Calculated properties

Pt₂NiTe₆ (#162) by DFT (PBEsol) => density of electronic states g(E) within roughly 0.4 eV on either side of the Fermi level 0.444 states/eV per atom
Sr₂Rh₄InAs₃ (#115), v_Rh⁰ defect (site 2 of 3), 30-atom simulation cell by HSE06 hybrid DFT => density of electronic states g(E) within roughly 0.4 eV on either side of the Fermi level 0.443 states/eV per atom
TaW4Ge2Si8 (I4/mmm) by AM05 => density of electronic states g(E) within roughly 0.4 eV on either side of the Fermi level 0.189 states/eV per atom
BaPd₂P₄ (#139), S_P defect, sublattice concentration 1/16 by r2SCAN meta-GGA => density of electronic states g(E) within roughly 0.4 eV on either side of the Fermi level 0.252 states/eV per atom
Sr4SbP2 (I-42d), neutral P-on-Sb antisite, 28-atom cell by DFT (PBEsol) => density of electronic states g(E) within roughly 0.4 eV on either side of the Fermi level 0.773 states/eV per atom
Ba₂Rh (#136), Baᵢ⁰ defect, 24-atom simulation cell by HSE06 hybrid DFT => density of electronic states g(E) within roughly 0.4 eV on either side of the Fermi level 0.638 states/eV per atom
Zr3NbAl2C2 (P3m1), neutral Zr-on-Nb antisite, 32-atom cell by DFT (PBEsol) => density of electronic states g(E) within roughly 0.4 eV on either side of the Fermi level 0.408 states/eV per atom
V₂Pd₃ (#139), Pt_Pd defect (next to 4 Pd and 8 V), sublattice concentration 1/15 by r²SCAN+rVV10 => density of electronic states g(E) within roughly 0.4 eV on either side of the Fermi level 0.912 states/eV per atom